Calculated properties

crystal; space group; case; method; calculated VBM–CBM gap [eV]; experimental value
orthorhombic Y₃NbO₇; Cmcm, No. 63; +1.6% equibiaxial strain in (001); GW (G₀W₀@r2SCAN); 4.77; -
monoclinic HfSn₂Se₆; C2/m, No. 12; -; rev-vdW-DF2; 0.00; -
monoclinic CuCdSn₄O₆; Pm, No. 6; -; r2SCAN meta-GGA; 0.00; -
orthorhombic Ti₂Pd₂GaSb; Ama2, No. 40; external pressure of 5 GPa; HSE06 hybrid DFT; 0.91; -
monoclinic B₆As₅Sb; Cm, No. 8; ε_biax = +2% in the (001) plane, all other strains zero; HSE06 hybrid DFT; 1.44; -
orthorhombic Si₂CN₄; Aea2, No. 41; -1.5% equibiaxial strain in (010); DD-r2SCANH; 7.29; -
orthorhombic MnNi₃Te₂Se₂; Cmm2, No. 35; -; HSE06 hybrid DFT; 0.00; -
tetragonal Zn₂PbSe₄; I-4, No. 82; cell parameters taken from Zn₂SnSe₄; HSE06 hybrid DFT; 0.87; -
trigonal TlCuBrI; P3m1, No. 156; -; HSE06 hybrid DFT; 2.05; -
rhombohedral K₃AlF₆; R-3, No. 148; -; evGW0@r2SCAN; 11.29; -
trigonal MgCd₄Zn₃Se₈; P3m1, No. 156; -; DFT-LDA; 0.60; -
monoclinic BiSbSeTe₂; C2, No. 5; -; optB88-vdW; 0.19; -
triclinic Ba₈Cu₃Pd₃Zn₂; P1, No. 1; -; HSE06 hybrid DFT; 0.00; -
BeCu2GeS4; I-4; -1.5% biaxial strain in the (001) plane, other dimensions held; GW (G₀W₀@r2SCAN); 2.19; -
triclinic C₁₀H₅ClF₂As₂OS; P-1, No. 2; -; PBE0-1/3; 4.02; -
h-BN; -; -3% equibiaxial strain in (0001); GW (G₀W₀@PBEsol); 5.41; unstrained BN (hexagonal, P63/mmc): band gap = 6.5 eV (approximate)
MgCd6ZnS8; P-42m; -; evGW0@r2SCAN; 2.66; -
cubic ZrAuIn; P-43m, No. 215; -; optB86b-vdW; 0.00; -
SiGe; P-6m2; -; optB88-vdW; 0.37; Si0.5Ge0.5 (alloy, amorphous): optical gap = 1.45 eV (film, hydrogenated a-Si,Ge:H, about 50 at.% Ge, glow discharge, Tauc plot)
orthorhombic SeO₂Cl₂; Fdd2, No. 43; external pressure of 8 GPa; HSE06+D3; 4.08; -
tetragonal CsRb₂TcO₄; I-4, No. 82; -; HSEsol; 2.31; -
wurtzite CdTe; P63mc; +1.2% shear strain between [11-20] and [1-100]; HSE06 hybrid DFT; 1.52; CdTe (hexagonal, P63mc): optical gap = 1.41 eV (SILAR-grown polycrystalline film, 272 nm thick, grain size about 22 nm)
hexagonal AuCoO₂; P6₃/mmc, No. 194; -2.25% strain applied along the [0001] axis; r2SCAN+rVV10; 0.53; -
orthorhombic BaAg₂SiO₃Se; Cmm2, No. 35; +2% equibiaxial strain in (100); HSE06 hybrid DFT; 1.14; -